Simulation summary

Q: What does r²SCAN+rVV10 give for SiH2Cl2 on the P-dimer-terminated InP(100)-(2×2) surface with one H on each dimer (0.72 intact molecules per nm²) (remark: at best metastable, as a reacted form is lower in r2SCAN+rVV10)?
A: The shortest adsorbate-surface Cl(ads)···In(surf) contact (non-bonded) is 3.70 Å, the largest-magnitude change in Si-Cl bond length on adsorption (signed) is 0.011 Å and the largest-magnitude change in Si-H bond length on adsorption (signed) is -0.005 Å.